First-principles data

compound & space group & case & theory & remark & result \\
\hline
Au$_{2}$CuSb$_{4}$ & R$\bar{3}$m, No. 166 & - & BEEF-vdW & - & DOS within ~0.2 eV of E$_{F}$ 0.489 states/eV per atom \\
CoPdGe$_{2}$Si$_{2}$ & R$\bar{3}$m, No. 166 & same cell size and shape as RuPdGe$_{2}$Si$_{2}$ & DFT (LDA) & - & DOS within ~0.2 eV of E$_{F}$ 0.338 states/eV per atom \\
PdNi$_{2}$In & P4/mmm, No. 123 & +1% (001) biaxial strain & DFT-r2SCAN & - & DOS within ~0.2 eV of E$_{F}$ 0.743 states/eV per atom; mean Fermi speed 2.980 10⁵ m/s; near-E$_{F}$ spin polarization -66.05 %; max. atomic spin moment m$_{s}$ 0.422 Bohr magnetons; total energy per atom referenced to zero strain 1.379 meV atom⁻¹; avg. in-plane stress (+ = tension) 1.579 GPa \\
Sr$_{3}$Zn$_{4}$Si$_{2}$ & C2/m, No. 12 & pressurized to 6 GPa & SCAN & - & DOS within ~0.2 eV of E$_{F}$ 0.378 states/eV per atom \\
CaMgSb & I4/mmm, No. 139 & -3% uniaxial deformation along [001] & r²SCAN+rVV10 & - & DOS within ~0.2 eV of E$_{F}$ 0.213 states/eV per atom \\
Mg$_{2}$Ni$_{2}$Si$_{3}$ & C2/m, No. 12 & -1% uniaxial deformation along [100] & DFT (LDA) & - & DOS within ~0.2 eV of E$_{F}$ 0.294 states/eV per atom \\
Re$_{6}$CoNi & P$\bar{6}$m2, No. 187 & - & DFT (LDA) & - & DOS within ~0.2 eV of E$_{F}$ 0.818 states/eV per atom \\
calcium iridate & P6$_{3}$22, No. 182 & - & DFT-PBEsol & - & DOS within ~0.2 eV of E$_{F}$ 0.551 states/eV per atom \\
UAuC2 & P4/nmm & - & DFT-HSE06 & - & DOS within ~0.2 eV of E$_{F}$ 0.368 states/eV per atom; near-E$_{F}$ spin polarization 20.09 %; max. atomic spin moment m$_{s}$ 1.747 Bohr magnetons \\
AIS & P3m1, No. 156 & - & DFT-PBEsol & doubtful: the average over energy may be far from the value at the Fermi level itself, and can even change the other way & DOS within ~0.2 eV of E$_{F}$ 0.179 states/eV per atom \\
GeSiC & I$\bar{4}$m2, No. 119 & -1.5% (001) biaxial strain & DFT-r2SCAN & - & DOS within ~0.2 eV of E$_{F}$ 0.174 states/eV per atom; total energy per atom referenced to zero strain 4.445 meV atom⁻¹; avg. in-plane stress (+ = tension) -2.625 GPa \\
NiAs-type ScTe & P63/mmc & - & MS0 & - & DOS within ~0.2 eV of E$_{F}$ 0.719 states/eV per atom \\
SrTiH$_{4}$ & R$\bar{3}$m, No. 166 & pressurized to 2 GPa & DFT-PBEsol & - & DOS within ~0.2 eV of E$_{F}$ 0.346 states/eV per atom \\
Ca$_{4}$Ni$_{4}$Cd & C2/m, No. 12 & same cell size and shape as Ca$_{4}$Ni$_{4}$Ga & DFT (LDA) & - & DOS within ~0.2 eV of E$_{F}$ 0.508 states/eV per atom \\
Cd$_{2}$Pb & Fm$\bar{3}$m, No. 225 & same cell size and shape as Mg$_{2}$Pb & DFT-r2SCAN & - & DOS within ~0.2 eV of E$_{F}$ 0.257 states/eV per atom; mean Fermi speed 10.73 10⁵ m/s \\
TaTiW$_{4}$ & C2/m, No. 12 & - & DFT-r2SCAN & - & DOS within ~0.2 eV of E$_{F}$ 0.666 states/eV per atom \\
MnCo$_{2}$Tl$_{3}$ & P4/mmm, No. 123 & - & vdW-DF-cx & - & DOS within ~0.2 eV of E$_{F}$ 0.970 states/eV per atom; near-E$_{F}$ spin polarization -36.02 %; max. atomic spin moment m$_{s}$ 3.400 Bohr magnetons \\
CaPd$_{2}$GeSi & P4/nmm, No. 129 & - & rVV10 & - & DOS within ~0.2 eV of E$_{F}$ 0.517 states/eV per atom \\
Ni2In-type MnFeGe & P63/mmc & +2% uniaxial strain along [1-100] & BEEF-vdW & - & DOS within ~0.2 eV of E$_{F}$ 0.738 states/eV per atom; near-E$_{F}$ spin polarization -14.41 %; max. atomic spin moment m$_{s}$ 2.840 Bohr magnetons \\
Ru3Ni2Al5 & P2/m & +1.5% biaxial strain in the (001) plane, other dimensions held & LAK & - & DOS within ~0.2 eV of E$_{F}$ 0.221 states/eV per atom \\
WNiP & P-62m & - & DFT-r2SCAN & - & DOS within ~0.2 eV of E$_{F}$ 0.673 states/eV per atom \\
Pd$_{3}$Sb$_{2}$ & Ibam, No. 72 & - & DFT (LDA) & - & DOS within ~0.2 eV of E$_{F}$ 0.405 states/eV per atom \\
Ga$_{2}$Mg$_{5}$Bi & I4/mmm, No. 139 & +1.6% (001) biaxial strain & DFT-r2SCAN & - & DOS within ~0.2 eV of E$_{F}$ 0.375 states/eV per atom; total energy per atom referenced to zero strain 2.786 meV atom⁻¹; avg. in-plane stress (+ = tension) 1.245 GPa \\
Sc$_{5}$Sb$_{4}$S & I4/mmm, No. 139 & - & DFT (LDA) & - & DOS within ~0.2 eV of E$_{F}$ 0.295 states/eV per atom \\
Mn$_{2}$CoGa & P4/mmm, No. 123 & - & MS2 & - & DOS within ~0.2 eV of E$_{F}$ 0.320 states/eV per atom; mean Fermi speed 3.479 10⁵ m/s; near-E$_{F}$ spin polarization -21.72 %; max. atomic spin moment m$_{s}$ 3.175 Bohr magnetons \\
Th$_{2}$NiSnN$_{2}$As$_{2}$ & P$\bar{4}$m2, No. 115 & - & DFT-HSE06 & - & DOS within ~0.2 eV of E$_{F}$ 0.027 states/eV per atom \\
Sc4CoCu2Ga & R-3m & +2.4% biaxial strain in the (10-10) plane, other dimensions held & SG4 & - & DOS within ~0.2 eV of E$_{F}$ 0.661 states/eV per atom \\
Sc$_{2}$PtCu$_{2}$ & I4/mmm, No. 139 & - & DFT (LDA) & - & DOS within ~0.2 eV of E$_{F}$ 0.401 states/eV per atom \\
TaGe & P6$_{3}$/mmc, No. 194 & - & DFT-PBEsol & - & DOS within ~0.2 eV of E$_{F}$ 0.847 states/eV per atom \\
BaVBr$_{6}$ & R$\bar{3}$, No. 148 & - & DFT (LDA) & - & DOS within ~0.2 eV of E$_{F}$ 0.681 states/eV per atom; near-E$_{F}$ spin polarization 100 %; max. atomic spin moment m$_{s}$ 1.181 Bohr magnetons \\
NpH2 & Fm-3m & +2.4% biaxial strain in the (001) plane & DFT-PBEsol & not the ground state & DOS within ~0.2 eV of E$_{F}$ 1.516 states/eV per atom; mean Fermi speed 1.328 10⁵ m/s; near-E$_{F}$ spin polarization 75.60 %; max. atomic spin moment m$_{s}$ 2.925 Bohr magnetons; total energy per atom referenced to zero strain 1.780 meV atom⁻¹; avg. in-plane stress (+ = tension) 1.030 GPa \\
Rh$_{4}$AgCu & Amm2, No. 38 & same cell size and shape as Co$_{4}$AgCu & vdW-DF-C09 & - & DOS within ~0.2 eV of E$_{F}$ 1.437 states/eV per atom \\